crystal & space group & case & theory & remark & result \\
\hline
α-quartz SiO2 & P3221, #154 & chromium-on-silicon substitution, charge -2, spin 2, about C2 symmetry, nucleus: Si with 4 O at 1.56 to 1.65 Å, 3.11 Å from the atom with the most spin, mean of 2 alike & PBEsol on HSE06 geometries & the isotropic part lacks core polarization & isotropic hyperfine constant a(²⁹Si) -0.13 MHz; anisotropic HF interaction constant b for ²⁹Si (defined by A∥ = a + 2b) -0.53 MHz \\
GaN & - & migration of the beryllium interstitial, path: the lowest for long-range travel within one plane, charge +2 & r²SCAN & a rival form or path lies close; not checked against measurements & migration volume (positive if pressure raises the barrier) -0.5 Å3; strain derivative of the migration barrier for biaxial strain in the (001) plane (tensile positive) 24 meV/%; smallest signed change in migration barrier per unit tensile strain over all orientations, uniaxial stress along [100] 8 meV/%; largest (most positive) strain coefficient of the migration energy among orientations, under uniaxial tension along [100] 9 meV/% \\
the reaction O2* → 2 O* on Ru(10-15) precovered with 8.9 O per nm² & - & 1.35 nm² cell & RPBE//rev-vdW-DF2 & the layer rearranges into a higher form than its reference, and a lower one may exist; the search may have missed a lower arrangement of the layer & E_a from the adsorbed reactant 0.42 eV; reverse activation energy relative to the separately adsorbed products 2.22 eV; ΔE_a,app (covered − clean), with gas-phase reference states 1.95 eV \\
W on In's site with added H near the interface of amorphous Al2O3 on amorphous In3GaZn2O8 & - & 2.5 Å into the amorphous In3GaZn2O8 from interface 1 & TASK & one site in one model; one charge is only metastable; the glass itself may hold the carrier; includes a wider rearrangement of the stack; the same calculation in HSE06 missed its lab check & (+2/+1) charge transition level above the a-In3GaZn2O8 VBM 2.33 eV \\